First-principles data

PBE+D3(BJ) run on Y2GeI2 (R-3m) finished: volume = 32 Å³/atom
DFT-PBE run on Si3GeN4O2 (P1) finished: volume = 13 Å³/atom